Calculated properties

rev-vdW-DF2 predicts that Si8C7Ge (P3m1, trigonal) (pressure: 2 GPa) has a change in volume of -1.667 %.

DFT (PBEsol) gives aluminium monoxycarbide (P-6m2, hexagonal) (pressure: 6 GPa) a change in volume of -3.112 %.

PBE+D3(BJ) gives AlB5N6 (P-62m, hexagonal) (pressure: 0.5 GPa) a change in volume of -1.553 %.

DFT (PBE) predicts that the Ni-In-Bi compound Ni8In3Bi (P-6m2, hexagonal) (pressure: 3 GPa) has a change in volume of -2.194 %.

DFT (PBEsol) predicts that lead tantalum telluride (PbTaTe3) (P63/mmc, hexagonal) (pressure: 3 GPa) has a change in volume of -5.034 %.

DFT (r2SCAN) gives D023 ZrAl3 (I4/mmm) (at 5 GPa) a change in volume of -4.085 %.

DFT (PBE) predicts that titanium tantalum tungsten nitride (TiTaW2N4) (P3m1, trigonal) (pressure: 1.5 GPa) has a change in volume of -0.619 %.

DFT (PBEsol) predicts that CdZn3SeTe3 (P3m1) (at 3 GPa) has a change in volume of -5.266 %.

DFT (r2SCAN) gives Ir2Si (P63/mmc) (at 20 GPa) a change in volume of -5.578 %.

DFT (PBE) predicts that scandium yttrium oxide (ScYO3) (R-3c, rhombohedral) (pressure: 5 GPa) has a change in volume of -4.090 %.

DFT (PBEsol) gives TiSi3C4 (P3m1) (at 4.5 GPa) a change in volume of -2.076 %.

DFT (PBE) gives GaBNP (P3m1, trigonal) (pressure: 15 GPa) a change in volume of -7.845 %.

rVV10 gives Ge2C3 (R-3m, rhombohedral) (pressure: 4.5 GPa) a change in volume of -4.218 %.

DFT (PBEsol) gives GeSb2Te4 (I-4m2) (at 0.5 GPa) a change in volume of -1.032 %.

DFT (PBEsol) predicts that hcp ruthenium metal (P63/mmc, hexagonal) (pressure: 5 GPa) has a change in volume of -1.375 %.

DFT (PBEsol) gives GeHfCSn (R3m) (at 3 GPa) a change in volume of -3.068 %.

DFT (PBEsol) predicts that Sr2HfTiO6 (P4/mmm) (at 6 GPa) has a change in volume of -3.094 %.

DFT (PBEsol) gives YMg3Si2 (P6/mmm) (at 1.5 GPa) a change in volume of -2.280 %.

DFT (r2SCAN) gives rhodium boride (Rh5B4) (P63/mmc, hexagonal) (pressure: 5 GPa) a change in volume of -1.779 %.

PBE+D3(BJ) predicts that WMoP2Br2 (P-6m2, hexagonal) (pressure: 2 GPa) has a change in volume of -2.530 %.

rev-vdW-DF2 predicts that CdI2-type manganese diiodide (pressure: 2 GPa) (remark: not the ground state) has a change in volume of -7.697 %.

DFT (PBE) predicts that CsPt2Se3 (R-3m) (at 4 GPa) has a change in volume of -12.17 %.

DFT (PBEsol) predicts that ScNbO4 (P-4m2) (at 3 GPa) has a change in volume of -1.570 %.

DFT (PBEsol) gives In3NAsSb (P3m1, trigonal) (pressure: 1 GPa) a change in volume of -1.683 %.

DFT (PBE) gives gallium aluminum phosphide (Ga3AlP4) (R3m, rhombohedral) (pressure: 6 GPa) a change in volume of -6.411 %.

DFT (PBEsol) predicts that lithium manganese iron oxide (LiMn3Fe2O8) (R3m, rhombohedral) (pressure: 6 GPa) has a change in volume of -2.925 %.

DFT (PBE) gives cadmium mercury zinc sulfide (CdHgZn2S4) (P3m1, trigonal) (pressure: 4 GPa) a change in volume of -5.874 %.

DFT (PBEsol) gives potassium lanthanum zirconium oxide (KLaZr2O6) (P4/mmm, tetragonal) (pressure: 10 GPa) a change in volume of -5.225 %.

DFT (PBEsol) predicts that Li2CuCl3 (P-3m1) (at 9 GPa) has a change in volume of -13.32 %.

DFT (PBE) predicts that barium tin titanium oxide (Ba2SnTiO6) (P4/mmm, tetragonal) (pressure: 16 GPa) has a change in volume of -8.471 %.

DFT (PBE) predicts that LuTiSeO6 (P312, trigonal) (pressure: 12 GPa) has a change in volume of -6.861 %.

PBE+D3(BJ) gives AlBNAs (P-6m2, hexagonal) (pressure: 1.5 GPa) a change in volume of -4.176 %.